* Sr2TiSnO6 (P4mm), under biaxial strain of +0.75% in the (001) plane: LDA unit-cell edge length a 5.596 Å, c-axis lattice parameter 3.949 Å, calculated density 5.878 g/cm^3, mean NN distance 2.084 Å, shortest Sn–X distance (X in the first shell) 1.969 Å, longest Sn–neighbour distance in the first coordination sphere 2.025 Å
* Hf3GeO8 (P-42m), constrained to the Hf3ZrO8 lattice: r²SCAN wavenumber of the lowest-lying optical phonon at the Brillouin zone centre (negative if imaginary) 62.07 cm⁻¹, mean clamped-ion dielectric constant 4.611, orientationally averaged refractive index in the long-wavelength limit 2.147, Δn (n_e − n_o) -0.002